Computed values

When AlH(CH3)2* on Br-precovered Al-terminated γ-TiAl(110) (7.3 Br per nm²) (1.37 nm² cell) is calculated with optB88-vdW//rev-vdW-DF2 (remark: the layer has a lower arrangement that the search missed; may include a further rebuilding of the surface; a rough estimate, and no saddle), the energy to press the molecule through the layer, relative to the gas is 0.14 eV.
We ran RPBE//rev-vdW-DF2 on H2 adsorbed on Al/Rh-terminated RhAl(110) precovered with 9.9 F per nm² (1.01 nm² cell) (remark: the layer has a lower arrangement that the search missed; the search may have missed a lower arrangement of the layer; may include a further rebuilding of the surface; a rough estimate, and no saddle) and found that its energy to press the molecule through the layer, relative to the gas is 0.31 eV.
When Ti(CH3)Cl3 adsorbed on Si-terminated C54-TiSi2(111) precovered with 3.7 N(CH3)2 per nm² (1.36 nm² cell) is calculated with optB88-vdW//rev-vdW-DF2 (remark: a rough estimate, and no saddle), the energy to press the molecule through the layer, relative to the gas is 0.03 eV.